## ScGeSbTe4 (R3m), +3% biaxial strain in the (0001) plane
r2SCAN+rVV10 results
remark: without LO-TO splitting
top optical phonon: 227 cm⁻¹

## K2Tl3InBr6 (potassium thallium indium bromide) (C2, monoclinic)
PET-OMat-S (machine-learned potential) results
transverse speed of sound in a polycrystal: 1.195 km/s
elastic Debye temperature: 118.0 K

## gadolinium oxide fluoride (P4/nmm, tetragonal)
LDA+U results
largest spin moment on one atom: 6.861 μB

## cobalt monotelluride (P6_3/mmc, hexagonal)
PBEsol+SOC results
density of states within about 0.4 eV of the Fermi level: 0.895 states/eV per atom

## Zn5SSe4 (I-4m2, tetragonal)
GGA-PBEsol results
bulk modulus: 68 GPa

## LiZrRhPb (F-43m)
PET-MAD-S 1.6 (machine-learned potential) results
lowest optical phonon at the zone centre (negative if imaginary): 137.5 cm⁻¹
mean lattice thermal conductivity at 300 K: 2.941 W/(m K)
mean lattice thermal conductivity at 300 K with a single isotope of each element: 2.973 W/(m K)

## Ag2WSe4 (silver tungsten selenide) (I-42m, tetragonal)
rVV10 results
volume: 27 Å³ per atom

## sulfurous anhydride (P2_12_12_1, orthorhombic), 2 GPa
r2SCAN+D3(BJ)-ATM results
calculated smallest direct gap: 2.933 eV